First-principles data

- Zr₂HgCdS₆ [R32], -0.8% (0001) biaxial strain: PET-OMAD-S (machine-learned potential) E(ε) − E(0) 1.199 meV atom⁻¹, average in-plane stress (tensile positive) -1.053 GPa